Calculated properties

Within DFT-PBEsol, rock salt Al0.75Sc0.25N with As on 8.33% of the anion sites (stress-free, one quasi-random Al36Sc12N44As4 cell) (remark: the same calculation in r2SCAN+rVV10 missed its lab check) is found to have an energy relative to the wurtzite-type (B4) structure of 221.1 meV per formula unit.

Within r2SCAN+rVV10, Li/Nb co-doped zinc-blende GaN (4.17% Li and 4.17% Nb, as fractions of cation sites) (fully relaxed, single Ga₄₄Li₂Nb₂N₄₈ SQS) (remark: not checked against measurements) is found to have an energy relative to the wurtzite-type (B4) structure of 45.6 meV per formula unit.

Within DFT-PBEsol, Ga/Lu co-doped rocksalt AlN with 4.17% Ga and 4.17% Lu on the cation sites (fully relaxed, single Al₄₄Ga₂Lu₂N₄₈ SQS) (remark: the same calculation in r2SCAN+rVV10 missed its lab check) is found to have an energy relative to the wurtzite-type (B4) structure of 246.9 meV per formula unit.

Within r2SCAN+rVV10, layered hexagonal ZnO, held flat, with Al substituted on 4.17% of cation sites and 2.08% of cation sites left vacant for charge compensation (fully relaxed, single Zn₄₅Al₂O₄₈ SQS) (remark: not checked against measurements) is found to have an energy relative to the wurtzite-type (B4) structure of 93.3 meV per formula unit.